First-principles data

Compound  Space group  Method  Result
Zn₂Ge₂AsP₃  C2  r²SCANh, of the electrons alone, at long wavelengths  optical birefringence 0.042; optical index n 3.200
Ag₂Hg₅GeS₈  Cm  r²SCAN+rVV10  net spin moment 0.00 μ_B/atom
CaLaO2  R-3m  r²SCAN, from the optical spectrum  conduction-electron plasma energy 4.26 eV
HfSnO3  R3m  HSE06  calculated Eg^dir 3.70 eV; calculated band gap in the presence of spin-orbit coupling 3.69 eV
Mg₂In₄Se₃S₅  P3m1  r²SCAN+rVV10  ρ_calc 4.34 g/cm^3; formation energy with respect to competing phases 63 meV atom⁻¹; E_coh 3.64 eV per atom
NbC₈  P6/mmm  r2SCAN  shear modulus of elasticity 139 GPa; E-modulus 343 GPa
CuBe₂CoO₄  R3m  r²SCAN+U  calculated Eg^dir 2.89 eV
Zn₄Ta₂O₉  P3̄c1  r²SCANh  optical dielectric constant 4.25; lowest optical phonon frequency at Γ 57 cm-1; highest phonon frequency at Γ with the non-analytical term correction 831 cm-1